When Sb substituting for Ta (site 2 of 2) in Ta2W3S8Se2 in P1 (1 in 4) is calculated with HSE06+D3(BJ), the energy of substitution is 5.62 eV.